First-principles data

| compound | space group | system | theory | remark | most positive thermodynamically stable charge state [e] | lowest stable charge state [e] |
|---|---|---|---|---|---|---|
| rhombohedral Bi2Se3 | R-3m | F-on-Se substitution, on the 6c site with 3 Bi neighbours at a mean 2.85 Å | DD-RSH-CAM | a further charge may be stable; this method missed its lab check | 1 | 0.00 |